Formula & Case & Method & Remark & Result \\
\hline
complex of hydrogen with silicon-site nitrogen close to where HfO$_2$ meets (001)-oriented Si & at a depth of 2.1 Å in Si, measured from interface 1 between its upper (001) face and HfO$_2$ & r2SCAN & one site in one model; one charge is only metastable; includes a wider rearrangement of the stack; its depth differs with its charge; the same calculation in HSE06 missed its lab check & (+2/0) charge transition level above the Si VBM -0.04 eV; (+1/0) charge transition level above the Si VBM -0.45 eV \\
interstitial H near the SiO$_2$/Si(001) interface & on the a-SiO$_2$ side, 0.6 Å from interface 1, bonds to Si: 2 at charge +1, 1 at charge -1 & HSE06 & one site in one model; its depth differs with its charge; this method missed its lab check & (+1/-1) charge transition level above the Si VBM 0.86 eV; separation of the Si conduction-band bottom from the +1/-1 charge-state transition level, E$_{CBM}$ − ε 0.27 eV; Fermi level above the amorphous SiO$_2$ VBM at which charge states +1 and -1 have equal formation energy 4.47 eV; depth of the (+1/-1) defect level below the conduction band edge of amorphous SiO$_2$ 3.00 eV \\
O vacancy near the interface of HfO$_2$/SiO$_2$ on the (001) surface of Si & 0.1 Å from the second SiO$_2$/HfO$_2$ interface, numbered 3, into amorphous HfO$_2$, 2 Hf + 1 Si bonded & TASK & one site in one model; one charge is only metastable; a lower structure may be missing; the same calculation in HSE06 missed its lab check & (+2/0) charge transition level above the Si VBM -0.07 eV \\
V_N with OH added near the Si$_3$N$_4$/Si(001) interface & depth in Si = 0.1 Å, relative to interface 1 & HISS & one site in one model; the passivant doesn't stay bonded at the defect; the same calculation in HSE06 missed its lab check & (+2/0) charge transition level above the Si VBM 0.01 eV \\
substitutional S on the Si site near the Si(001) surface covered with Si$_4$O$_5$N$_2$ & depth in Si = 2.9 Å, relative to interface 1 & TASK & one site in one model; the same calculation in HSE06 missed its lab check & (+1/0) charge transition level above the Si VBM 0.74 eV \\
Si monovacancy near the interface between Al$_2$O$_3$ and Si(001) & in Si, d = 4.6 Å from interface 1 (top Si(001) face/Al$_2$O$_3$), site CN = 4 (Si) & r2SCAN & one site in one model; the defect moves or rebonds away from this site; a nearby site is lower; a lower state of another sort isn't counted; includes a wider rearrangement of the stack; not converged with the cell's size; the same calculation in HSE06 missed its lab check & (0/-2) charge transition level above the Si VBM 0.56 eV \\
interstitial oxygen near the interfaces of a Hf$_{0.5}$Zr$_{0.5}$O$_2$/SiO$_2$ bilayer dielectric on Si(001) & d = 0.9 Å into a-SiO$_2$ from interface #1, Si(001) (upper face)/SiO$_2$, CN = 2 (to Si) for q = +1, CN = 2 (to Si) for q = -2 & HSE06 & one site in one model; a metastable level; its rebonding leaves an atom further out short of a bond; the defect moves or rebonds away from this site; not converged with the cell's size; this method missed its lab check & (+1/0) charge transition level above the Si VBM 0.05 eV; separation of the Si conduction-band bottom from the +1/0 charge-state transition level, E$_{CBM}$ − ε 1.07 eV; Fermi level above the amorphous SiO$_2$ VBM at which charge states +1 and 0 have equal formation energy 3.95 eV; depth of the (+1/0) defect level below the conduction band edge of amorphous SiO$_2$ 3.52 eV; Fermi level above the amorphous Hf$_{0.5}$Zr$_{0.5}$O$_2$ VBM at which charge states +1 and 0 have equal formation energy 3.16 eV; depth of the (+1/0) defect level below the conduction band edge of amorphous Hf$_{0.5}$Zr$_{0.5}$O$_2$ 2.15 eV \\
Si monovacancy near the interface between Si$_2$N$_2$O and Si(001) & site with 4 bonded Si neighbours, 9.0 Å into Si from interface 2 & HSE06 & one site in one model; the defect moves or rebonds away from this site; a broken-symmetry spin state; this method missed its lab check & (0/-1) charge transition level above the Si VBM 0.63 eV; separation of the Si conduction-band bottom from the 0/-1 charge-state transition level, E$_{CBM}$ − ε 0.50 eV; Fermi level above the amorphous Si$_2$N$_2$O VBM at which charge states 0 and -1 have equal formation energy 2.44 eV; depth of the (0/-1) defect level below the conduction band edge of amorphous Si$_2$N$_2$O 2.57 eV \\